rigid-ion Morse (force field) gives a (001)-oriented surface of magnesium orthogermanate [Fddd, #70] (13.5-Å-thick slab) a surface energy γ of 1.25 J/m².
r²SCAN predicts that the (10-10) surface of ZnPbF6 [R-3] (7.6 Å film) has a surface energy γ of 0.70 J/m².